DFT results

unimolecular decomposition of the isolated Ru(C₂H₄)(CO)₃ cation to Ru(C₂H₄)(CO)₂ + CO⁺ by ωB97M-V//ωB97X-D3(BJ) (remark: not checked against measurements; far from the other functionals) => fragmentation energy at 0 K 8.73 eV
gas-phase dissociation GeMeBr3⁺ → GeBr3 + CH3⁺ by ωB97M-V//ωB97X-D3(BJ) (remark: not checked against measurements) => fragmentation energy at 0 K 3.00 eV
the gas-phase dissociation VS2⁺ (rearranged) → VS⁺ + S by ωB97M-V//ωB97X-D3(BJ) (remark: not checked against measurements; unsure, as CCSD(T) disagrees; spin-contaminated) => fragmentation energy at 0 K 4.10 eV
loss of Cl⁺ from gas-phase MoCl(CO)₃⁺ leaving neutral Mo(CO)₃ by ωB97M-V//ωB97X-D3(BJ) (remark: not checked against measurements) => fragmentation energy at 0 K 8.62 eV
gas-phase dissociation InBr3(NHMe2)⁺ (in loosely held pieces) → InBr2(NHMe2)⁺ + Br by ωB97M-V//ωB97X-D3(BJ) (remark: not checked against measurements) => fragmentation energy at 0 K 0.97 eV
gas-phase dissociation TaMeCl2⁺ → TaCl2⁺ + CH3 by ωB97M-V//ωB97X-D3(BJ) (remark: not checked against measurements) => fragmentation energy at 0 K 3.68 eV
gas-phase dissociation BH2(OiPr)⁺ → BH(OiPr)⁺ + H by ωB97M-V//ωB97X-D3(BJ) (remark: not checked against measurements) => fragmentation energy at 0 K 0.36 eV
gas-phase dissociation Ge(CH2tBu)Cl3⁻ → GeCl3 + CH2tBu⁻ by ωB97M-V//ωB97X-D3(BJ) (remark: not checked against measurements) => fragmentation energy at 0 K 4.42 eV
dissociation of gas-phase GeClBr₂⁺ into GeBr₂⁺ and Cl by ωB97M-V//ωB97X-D3(BJ) (remark: not checked against measurements) => fragmentation energy at 0 K 3.40 eV
the gas-phase dissociation SeCl(NMe2)⁻ (in loosely held pieces) → Se(NMe2)⁻ + Cl by ωB97M-V//ωB97X-D3(BJ) (remark: not checked against measurements) => fragmentation energy at 0 K 2.79 eV
the gas-phase dissociation SnH(OMe)⁺ → Sn(OMe)⁺ + H by ωB97M-V//ωB97X-D3(BJ) (remark: not checked against measurements) => fragmentation energy at 0 K 0.50 eV
gas-phase dissociation pyrazine⁺ → C4H3N2 (SMILES [c]1cnccn1) + H⁺ by ωB97M-V//ωB97X-D3(BJ) (remark: not checked against measurements) => fragmentation energy at 0 K 8.73 eV
gas-phase dissociation V(NMe2)3⁻ → V(NMe2)2⁻ + NMe2 by ωB97M-V//ωB97X-D3(BJ) (remark: not checked against measurements; a ground state's spin is unsure) => fragmentation energy at 0 K 3.37 eV
gas-phase dissociation Al(nPr)Cl2⁻ → AlCl2 + nPr⁻ by ωB97M-V//ωB97X-D3(BJ) (remark: not checked against measurements) => fragmentation energy at 0 K 4.26 eV
the gas-phase dissociation SnF4(SMe2)⁻ → SnF3(SMe2)⁻ (as loosely held pieces) + F by ωB97M-V//ωB97X-D3(BJ) (remark: not checked against measurements) => fragmentation energy at 0 K 2.75 eV
cleavage of free W(C₆H₆)(CO)₂⁺ into W(CO)₂ and C₆H₆ with the charge remaining on W(CO)₂ by ωB97M-V//ωB97X-D3(BJ) (remark: not checked against measurements; a ground state's spin is unsure) => fragmentation energy at 0 K 4.03 eV